With DFT-PBE, we obtain for a sheet of P2Se3 (+1% uniaxial strain in its plane, at right angles to a shortest lattice vector) (remark: doubtful: it relaxed to a cell whose proportions differ from the given one's by over 8%) an electron effective mass of 1.24 electron masses.

With DFT-PBEsol, we obtain for Ca4NSbBr2 in I-4m2 (at 1 GPa) an electron effective mass of 0.40 electron masses.

With DFT-PBE, we obtain for Sr2MnO4 in I4/mmm (remark: doubtful) an electron effective mass of 0.38 electron masses.

With DFT-PBEsol, we obtain for PbCaTi2O6 in I-42m (remark: doubtful) an electron effective mass of 0.81 electron masses.

Calculations on Hf₂ScNaO₆ in I-42m, No. 121 (at 16 GPa) with DFT-PBE (remark: doubtful) yield an electron effective mass of 3.54 electron masses.

Calculations on calcium phosphide in P-3m1, No. 164 (uniaxial strain ε = +2% along [11-20]) with DFT (LDA) yield an electron effective mass of 0.51 electron masses.

With r²SCAN+rVV10, we obtain for ordered Mo₀.₅W₀.₅Te₂ in P-6m2, No. 187 an electron effective mass of 0.46 electron masses.

With DFT-PBE, we obtain for AlLiSi₂N₄ in I-4, No. 82 an electron effective mass of 0.42 electron masses.

Calculations on YTlBr4 in Cmmm with WC yield an electron effective mass of 0.85 electron masses.

Calculations on lithium sulfate in Cmcm, No. 63 with DFT-PBE yield an electron effective mass of 0.67 electron masses.

Calculations on Ba4HfZrTi2O12 in Amm2 with DFT-PBE yield an electron effective mass of 0.78 electron masses.

With RPBE, we obtain for TiSnSi₂O₈ in Pmmm, No. 47 an electron effective mass of 0.58 electron masses.